Calculated properties

Q: What does PBEsol on HSE06 geometries give for Ir_Zr in monoclinic zirconium oxide (charge +2, spin 3/2, about C1 symmetry, nucleus: Ir with 6 O at 1.87 to 2.01 Å, part of the defect and with the most spin) (remark: transition-metal guests' couplings missed their lab check; the orbital term is left out, and may be large; the isotropic part lacks core polarization)?
A: The anisotropic ¹⁹³Ir hyperfine constant b (A∥ = a + 2b) is 1.07 MHz.

Task: estimate the DD-PBE0 on HSE06 geometries result for Ir_Sn in rutile stannic oxide in P4₂/mnm, no. 136 (charge +1, spin 1, about D2h symmetry, nucleus: Ir with 6 O at 1.94 to 1.97 Å, part of the defect and with the most spin) (remark: transition-metal guests' couplings missed their lab check; the orbital term is left out, and may be large; the isotropic part lacks core polarization).
Answer: anisotropic ¹⁹³Ir hyperfine constant b (A∥ = a + 2b) 10.8 MHz